formula; system; functional; Bader charge on Er for defect charge state q = 0 [e]
YAG (yttrium aluminum garnet); Er at the Al position (Er_{Al}), Wyckoff 16a site, 6-fold coordinated by O, mean neighbour distance 1.92 Å; DFT (r2SCAN); 2.16